First-principles data

r2SCAN+rVV10+SOC run on In4Ga3AlP8 in Pm, neutral P vacancy (site 4 of 8), 32-atom cell, from the pure elements (remark: doubtful: it includes the strain energy of another functional's geometry) finished: formation energy = 2.9 eV
mBEEF run on Sn2GeSi9 in P3m1 finished: density of states within about 0.4 eV of the Fermi level = 0.073 states/eV per atom
HSE12s run on MgLa2Zn3Al4 in P-4m2 finished: density of states within about 0.4 eV of the Fermi level = 0.274 states/eV per atom
r2SCAN+D4 run on thorium tetrachloride in I41/a, (100)-oriented surface, film thickness 12.9 Å finished: theoretical band gap = 4.3 eV
OFR2 run on PdAu7 in Fm-3m, Ag replacing Au (next to 12 Au), with 14.3% silver finished: density of states within about 0.4 eV of the Fermi level = 0.308 states/eV per atom
DFT-PBEsol run on Cs2OsCl5Br in I4mm, (100)-oriented surface, film thickness 3.6 Å finished: density of states within about 0.2 eV of the Fermi level = 0.872 states/eV per atom, spin polarisation near the Fermi level = -100 %, largest spin moment on one atom = 1.227 μB
PBEsol+DMFT run on Ti3Sn in Pm-3m finished: largest lasting moment of a d shell in the paramagnet = 0.365 μB, largest instantaneous moment of a d shell = 1.699 μB
SevenNet-l3i5 (machine-learned potential) run on LaRhPdSi2 in I-4m2 finished: elastic constant C44 = 43.53 GPa, Poisson's ratio (Hill average) = 0.360, longitudinal speed of sound in a polycrystal = 4.864 km/s, transverse speed of sound in a polycrystal = 2.277 km/s, elastic Debye temperature = 290.7 K
hybrid DFT (HSE06) run on Ga6NP5 in C222, neutral P interstitial, 24-atom cell finished: theoretical widest gap near the Fermi level = 0.988 eV, theoretical gap between filled and empty levels = 0.988 eV, net spin moment of the cell = 1 μB, largest spin moment on one atom = 0.140 μB
DFT (LDA) run on Ti2Nb, (001) film, about 13 Å thick finished: density of states within about 0.2 eV of the Fermi level = 1.581 states/eV per atom
N12 run on CoV in Pm-3m, (110)-oriented surface, film thickness 10.1 Å finished: density of states within about 0.2 eV of the Fermi level = 1.357 states/eV per atom, spin polarisation near the Fermi level = 42.53 %, largest spin moment on one atom = 1.205 μB
hybrid DFT (HSE06) run on HfZr5C5 in P-1, neutral Zr vacancy (site 1 of 3), 33-atom cell, μ_i = μ_i(pure element) (remark: doubtful: it includes the strain energy of another functional's geometry) finished: formation energy = 5.8 eV
hybrid DFT (HSE06) run on YSc3In2N6 in C2, Hg replacing In (site 1 of 2), with 16.7% mercury (remark: doubtful: differences from other cells or methods may come from unequal k-meshes, smearings or other settings) finished: theoretical widest gap near the Fermi level = 1.530 eV, theoretical gap between filled and empty levels = 0.000 eV, net spin moment of the cell = 1 μB, largest spin moment on one atom = 0.123 μB
PET-OMat-S (machine-learned potential) run on La3Pt2In3 in P-62m, Gd replacing La, 1 of 9 replaced finished: substitution energy = 0.1 eV
DFT (r2SCAN) run on RhPtGe2 in Pmn21, (010)-oriented surface, film thickness 11.1 Å finished: surface energy = 2.0 J/m2
r2SCAN+SOC run on Y3RuAl3Sn2 in P-62m, (10-10)-oriented surface, film thickness 18.6 Å finished: work function = 3.4 eV